Calculated properties

Calculations on the reaction H2* → 2 H* on Al-terminated θ-CuAl2(001) precovered with 8.2 CH3 per nm² (1.46 nm² cell) with harmonic transition-state theory on optB88-vdW//rev-vdW-DF2 (remark: the same calculation in rev-vdW-DF2 missed its lab check on clean surfaces' barriers; the surface itself rearranges) yield a log10 of the forward rate constant in s⁻¹ at 200 °C of 0.3, a log10 of the forward rate constant in s⁻¹ at 300 °C of 2.0, a log10 of the forward rate constant in s⁻¹ at 400 °C of 3.1, a log10 of the reverse rate constant in s⁻¹ at 300 °C, per site at unit coverages of 1.7 and a log10 of the reactive sticking coefficient at 300 °C, neglecting site blocking by the layer of -9.6. With harmonic transition-state theory on rev-vdW-DF2, we obtain for the reaction Al(CH3CH(CH3)O)I2* → Al(CH3CH(CH3)O)I* + I* on Al-terminated γ-TiAl(110) (remark: this method missed its lab check on barriers) a log10 of the forward rate constant in s⁻¹ at 200 °C of 11.5, a log10 of the forward rate constant in s⁻¹ at 300 °C of 11.6, a log10 of the forward rate constant in s⁻¹ at 400 °C of 11.8, a log10 of the reverse rate constant in s⁻¹ at 300 °C, per site at unit coverages of 12.7 and a log10 of the reactive sticking probability at 300 °C of 0.0. Calculations on the reaction SiFCH3* → CH3* + SiF* on Si-terminated NiSi2(111) with harmonic transition-state theory on rev-vdW-DF2 (remark: this method missed its lab check on barriers) yield a log10 of the forward rate constant in s⁻¹ at 200 °C of -0.3, a log10 of the forward rate constant in s⁻¹ at 300 °C of 1.9, a log10 of the forward rate constant in s⁻¹ at 400 °C of 3.5 and a log10 of the reverse rate constant in s⁻¹ at 300 °C, per site at unit coverages of 0.8. With harmonic transition-state theory on r²SCAN+rVV10//rev-vdW-DF2, we obtain for HI* dissociation to H* and I* on the Al-terminated Al3Ta(110) surface (remark: the same calculation in rev-vdW-DF2 missed its lab check on barriers; no saddle, as the path falls straight to the products) a log10 of the forward rate constant in s⁻¹ at 200 °C of 13.0, a log10 of the forward rate constant in s⁻¹ at 300 °C of 13.1, a log10 of the forward rate constant in s⁻¹ at 400 °C of 13.1, a log10 of the reverse rate constant in s⁻¹ at 300 °C, per site at unit coverages of 1.0 and a log10 of the reactive sticking probability at 300 °C of 0.0. With harmonic transition-state theory on r²SCAN+rVV10//rev-vdW-DF2, we obtain for the dissociation of adsorbed CH3CH2OH into adsorbed CH2CH2OH and H on Ir(111) (remark: the same calculation in rev-vdW-DF2 missed its lab check on barriers) a log10 of the forward rate constant in s⁻¹ at 200 °C of 7.2, a log10 of the forward rate constant in s⁻¹ at 300 °C of 8.0, a log10 of the forward rate constant in s⁻¹ at 400 °C of 8.6, a log10 of the reverse rate constant in s⁻¹ at 300 °C, per site at unit coverages of 5.3 and a log10 of the reactive sticking probability at 300 °C of -0.4. Calculations on the reaction Co(iPr-amd)2* + O* → Co(CH3CH(CH2)NC(CH3)NCH(CH3)CH3)(iPr-amd)* + OH* on Co(0001) (iPr-amd: N,N'-diisopropylacetamidinate) with harmonic transition-state theory on rev-vdW-DF2 (remark: this method missed its lab check on barriers; the barrier may be far too high, as the path may not begin at the reactant's lowest pose) yield a log10 k_fwd (s⁻¹ per site, unit coverages) at 200 °C of -6.3, a log10 k_fwd (s⁻¹ per site, unit coverages) at 300 °C of -3.3, a log10 k_fwd (s⁻¹ per site, unit coverages) at 400 °C of -1.2 and a log10 of the reverse rate constant in s⁻¹ at 300 °C, per site at unit coverages of -4.4. With harmonic transition-state theory on rev-vdW-DF2, we obtain for the dissociation of adsorbed SiBr2(CH3)2 into adsorbed SiBr(CH3)2 and Br on Mo(110) (remark: this method missed its lab check on barriers; the barrier may be too low, as DFT didn't follow the whole path) a log10 of the forward rate constant in s⁻¹ at 200 °C of 11.0, a log10 of the forward rate constant in s⁻¹ at 300 °C of 11.3, a log10 of the forward rate constant in s⁻¹ at 400 °C of 11.4, a log10 of the reverse rate constant in s⁻¹ at 300 °C, per site at unit coverages of 8.3 and a log10 of the reactive sticking probability at 300 °C of 0.0. Calculations on scission of SiHCl* into SiCl* and H* on the (011) face of PtSi terminated by Si (axes b < a < c) with harmonic transition-state theory on RPBE//rev-vdW-DF2 yield a log10 of the forward rate constant in s⁻¹ at 200 °C of 8.9, a log10 of the forward rate constant in s⁻¹ at 300 °C of 9.7, a log10 of the forward rate constant in s⁻¹ at 400 °C of 10.2 and a log10 of the reverse rate constant in s⁻¹ at 300 °C, per site at unit coverages of 5.5. Calculations on the reaction Ru(PhEt)(chd)* → Ru(cyclo[C(CHCH3)CHCHCHCHCH])(chd)* + H* on Ru(0001) precovered with 7.5 O per nm² (1.59 nm² cell, PhEt: ethylbenzene, chd: 1,3-cyclohexadiene) with harmonic transition-state theory on rev-vdW-DF2 (remark: this method missed its lab check on clean surfaces' barriers; may be too fast, as any rise to the separated fragments isn't counted) yield a log10 of the forward rate constant in s⁻¹ at 200 °C of 9.9, a log10 of the forward rate constant in s⁻¹ at 300 °C of 10.4 and a log10 of the forward rate constant in s⁻¹ at 400 °C of 10.7. With harmonic transition-state theory on RPBE//rev-vdW-DF2, we obtain for CNH2* → NH2* + C* on Al/Co-terminated CoAl(110) a log10 of the forward rate constant in s⁻¹ at 200 °C of -3.4, a log10 of the forward rate constant in s⁻¹ at 300 °C of -0.5, a log10 of the forward rate constant in s⁻¹ at 400 °C of 1.5 and a log10 of the reverse rate constant in s⁻¹ at 300 °C, per site at unit coverages of 5.4. Calculations on cyclo[CCH2CH2CHCHCH2CH2CH]* + * → cyclo[CCH2CH2CHCHCHCH2CH]* + H* over Rh(211) with harmonic transition-state theory on r²SCAN+rVV10//rev-vdW-DF2 (remark: the same calculation in rev-vdW-DF2 missed its lab check on barriers; the slab's lower magnetic state isn't used) yield a log10 of the forward rate constant in s⁻¹ at 200 °C of 9.0, a log10 of the forward rate constant in s⁻¹ at 300 °C of 9.7, a log10 of the forward rate constant in s⁻¹ at 400 °C of 10.2 and a log10 of the reverse rate constant in s⁻¹ at 300 °C, per site at unit coverages of 5.9. With harmonic transition-state theory on RPBE//rev-vdW-DF2, we obtain for the formation of cyclo[CCHCH2CHCHCHCHCH]* and H* from cyclo[CCHCH2CH2CHCHCHCH]* on the Si termination of IrSi(011) (lattice constants b < a < c) a log10 of the forward rate constant in s⁻¹ at 200 °C of 3.9, a log10 of the forward rate constant in s⁻¹ at 300 °C of 5.6, a log10 of the forward rate constant in s⁻¹ at 400 °C of 6.9 and a log10 of the reverse rate constant in s⁻¹ at 300 °C, per site at unit coverages of 7.2. With harmonic transition-state theory on RPBE//rev-vdW-DF2, we obtain for the decomposition of chemisorbed or physisorbed Si3H8 to surface-bound SiH3SiH2SiH2 and H on Co/Si-terminated CoSi(100) (remark: an adsorbate has partly split; it probably has a faster way to split; no saddle was found on the path) a log10 of the forward rate constant in s⁻¹ at 200 °C of 11.7, a log10 of the forward rate constant in s⁻¹ at 300 °C of 12.1, a log10 of the forward rate constant in s⁻¹ at 400 °C of 12.4 and a log10 of the reverse rate constant in s⁻¹ at 300 °C, per site at unit coverages of 10.2. Calculations on the reaction cyclo[CH(SiH)CHCHCHCH]* → (Cp)* + SiH* on Si-terminated TaSi2(10-12) with harmonic transition-state theory on rev-vdW-DF2 (remark: this method missed its lab check on barriers) yield a log10 of the forward rate constant in s⁻¹ at 200 °C of 6.9, a log10 of the forward rate constant in s⁻¹ at 300 °C of 8.3, a log10 of the forward rate constant in s⁻¹ at 400 °C of 9.2 and a log10 of the reverse rate constant in s⁻¹ at 300 °C, per site at unit coverages of 8.0. Calculations on the reaction MoCl* + H* → Mo* + HCl* on Mo/Si-terminated tetragonal MoSi2(110) with harmonic transition-state theory on rev-vdW-DF2 (remark: this method missed its lab check on barriers; a lower minimum lies just before the saddle) yield a log10 k_fwd (s⁻¹ per site, unit coverages) at 200 °C of -9.9, a log10 k_fwd (s⁻¹ per site, unit coverages) at 300 °C of -6.0 and a log10 k_fwd (s⁻¹ per site, unit coverages) at 400 °C of -3.2. Calculations on the reaction TiF4* + AlH3* → AlH3F* + TiF3* on Al-terminated Al3Ti(110) with harmonic transition-state theory on r²SCAN+rVV10//rev-vdW-DF2 (remark: the same calculation in rev-vdW-DF2 missed its lab check on barriers) yield a log10 k_fwd (s⁻¹ per site, unit coverages) at 200 °C of 1.4, a log10 k_fwd (s⁻¹ per site, unit coverages) at 300 °C of 3.4 and a log10 k_fwd (s⁻¹ per site, unit coverages) at 400 °C of 4.8.